Computed values

Calculations on a Si atom (in F3Si; bonded to 3 F, and to O of the surface) of reacted SiF4 (split into F3Si (on Hf and O) and F (on Hf)) on fluorinated (001) surface of monoclinic HfO₂ with a bridging F coverage of 7.6 nm⁻² (coverage 0.95 × 10¹⁴ cm⁻²) with r2SCAN+rVV10 (remark: one of several forms of this termination; the surface is metastable, as it has a lower form; other products may be lower) yield a shortest bond length Si-F of 1.55 Å, a longest bond length Si-F of 1.62 Å, a bond length Si-O (to the surface) of 1.60 Å and a height above the adsorbate-free surface's top heavy atom of 1.3 Å.